DFT results

The (10-17) surface of SrLa2Si2S2 [R-3m] was studied in DFT-r2SCAN, where its surface energy equals 0.64 J m-2.
The (110) surface of Sn3O4 [P42/mbc] was studied in DFT-r2SCAN, where its surface energy equals 0.30 J m-2.
The (01-12) surface plane of GaSiPN4 [R-3, #148] was studied in DFT-r2SCAN, where its surface energy equals 2.41 J m-2.
Within r²SCAN+rVV10, the (13-41) surface plane of CsIO3 [R3m, #160] is found to have a surface energy of 0.44 J m-2.
The (11-20) surface plane of Zn3InPTe3 [R3m, #160] was studied in DFT-r2SCAN, where its surface energy equals 0.41 J m-2.
The (011) surface plane of Mg2SbN3 [Imm2, #44] was studied in DFT-r2SCAN (remark: may be polar), where its surface energy equals 1.72 J m-2.
Within DFT-r2SCAN, the (10-10) surface of TaMo4N3 [P-6m2] is found to have a surface energy of 2.86 J m-2.
Within DFT-r2SCAN, the (210) surface plane of CaAg4Al8Si [P4mm, #99] is found to have a surface energy of 1.16 J m-2.
Within DFT-r2SCAN, the (001) surface of Cu2CdGeTe2S2 [C2] is found to have a surface energy of 0.40 J m-2.
The (0001) surface of Mo4ReN3 [P3m1] was studied in DFT-r2SCAN, where its surface energy equals 2.21 J m-2.
Within DFT-r2SCAN, the (100) surface plane of Pd5Ag3Au4 [P-4m2, #115] is found to have a surface energy of 1.40 J m-2.
Within DFT-r2SCAN, the (10-11) surface plane of ZrNb8 [P-31m, #162] is found to have a surface energy of 2.26 J m-2.
Within r²SCAN+rVV10, the (100) surface plane of Ta4As3 [C2/m, #12] is found to have a surface energy of 1.12 J m-2.
The (10-2) surface plane of CuAsTeSe [P21/m, #11] was studied in DFT-r2SCAN (remark: perhaps lowered by a distortion), where its surface energy equals 0.14 J m-2.
Within DFT-r2SCAN, the (100) surface plane of Be2GeN2 [Cmc21, #36] is found to have a surface energy of 1.50 J m-2.
The (001) surface plane of K2HgZn2GeTe6 [C2/c, #15] was studied in DFT-r2SCAN, where its surface energy equals 0.16 J m-2.